Calculated properties

Crystal  Symmetry  Theory  Lowest optical vibration at Γ in either order [cm⁻¹]
CsFeI4  Pnma, #62  r2SCAN+U+rVV10  -13